Simulation summary

According to r2SCAN+rVV10, hexagonal BiPO<sub>4</sub>(11-20) surface in P3<sub>1</sub>21 has a surface energy σ of 0.79 J m-2.

According to r2SCAN+rVV10, CdMg<sub>3</sub>Te<sub>4</sub>(001) surface in P-4m2 has a surface energy σ of 0.46 J m-2.

According to r2SCAN+rVV10, Mg<sub>3</sub>Te<sub>2</sub>Se(110) surface in Cmc2<sub>1</sub> has a surface energy σ of 0.48 J m-2.

According to DFT-r2SCAN, MoSrBa<sub>2</sub>O<sub>6</sub>(001) surface in P2<sub>1</sub>/c has a surface energy σ of 0.81 J m-2.

At the DFT-r2SCAN level, the (100) surface of Ba4SiP4 in P-43n (remark: may be polar) shows a surface energy σ of 0.51 J m-2.

According to r2SCAN+rVV10, the (20-1) surface of Sc5AsSe5 in C2/m has a surface energy σ of 0.74 J m-2.

At the DFT-r2SCAN level, HgGeN<sub>2</sub>(100) surface in Pna2<sub>1</sub> shows a surface energy σ of 1.13 J m-2.

At the r2SCAN+rVV10 level, InBi<sub>3</sub>Te<sub>4</sub>(0001) surface in R-3m shows a surface energy σ of 0.17 J m-2.

At the DFT-r2SCAN level, SrVO<sub>6</sub>P(120) surface in P2<sub>1</sub>/c shows a surface energy σ of 0.68 J m-2.

At the DFT-PBEsol level, skutterudite Co<sub>4</sub>KSb<sub>12</sub>(310) surface (NSP calculation) shows a surface energy σ of 0.92 J m-2.

According to DFT-r2SCAN, InPd<sub>4</sub>Mn<sub>2</sub>Sb(01-18) surface in R-3m has a surface energy σ of 1.05 J m-2.

At the r2SCAN+rVV10 level, the (021) surface of K2TeS2 in Cmc21 shows a surface energy σ of 0.34 J m-2.

According to r2SCAN+rVV10, Be<sub>2</sub>MgTe<sub>3</sub>(22-1) surface in Cc has a surface energy σ of 0.61 J m-2.

According to DFT-r2SCAN, Cu<sub>3</sub>Dy<sub>3</sub>Sb<sub>4</sub>(110) surface in I-43d has a surface energy σ of 1.10 J m-2.

At the r2SCAN+rVV10 level, Zn<sub>3</sub>HgSe<sub>4</sub>(110) surface in Pmn2<sub>1</sub> shows a surface energy σ of 0.43 J m-2.

According to DFT-r2SCAN, Al<sub>3</sub>Co<sub>4</sub>Fe(110) surface in Im-3m has a surface energy σ of 2.37 J m-2.